The (01-12) facet of rhombohedral MgMnC2O6 (space group R-3) (top layer a half-occupied layer of O, then a half-occupied layer of C2O2, a half-occupied layer of O and MgMn) was studied in r2SCAN+U, where its tensile surface stress τ averaged over in-plane directions equals 1.0 N/m. The (011) surface of K2CdSb(SH)S3 (space group P-1) (ending in SH over K) was studied in r2SCAN+rVV10, where its tensile surface stress τ averaged over in-plane directions equals 0.2 N/m. Within DFT (r2SCAN), the (0001) surface of LuCo3B2 (space group P6/mmm) (ending in 3 Co over LuB2) is found to have a work function of 4.61 eV. Within hybrid DFT (HSE06), the H_i defect in orthorhombic CaGe2O5 is found to have a (+/-) thermodynamic transition level above the valence band edge of 4.09 eV and a (+/-) thermodynamic transition level below the conduction band edge of 0.79 eV. Within DFT (r2SCAN), the Vac_Cu (q = 0) defect in orthorhombic Al4CuMg (space group Cmcm) (Cu-rich) is found to have an E_f (unrelaxed) of 1.23 eV and a change in total magnetization of 0.0 Bohr magnetons. Within DFT (r2SCAN), the (100) surface of rock-salt TiC (space group Fm-3m) (ending in TiC over TiC) is found to have a displacement of surface titanium atoms away from the middle of the slab of -0.08 angstrom and a displacement of surface carbon atoms away from the middle of the slab of 0.02 angstrom. Within DFT (r2SCAN), the (131) facet of orthorhombic NiLaGe2 (space group Cmcm) (top layer Ni, then Ge) is found to have a displacement of surface nickel atoms away from the middle of the slab of -0.57 angstrom. The (100) facet of cubic double perovskite GaSr2SbO6 (top layer Sr2O2, then GaSbO4, from the bulk band edges) was studied in hybrid DFT (HSE06), where its ionization energy equals 5.08 eV.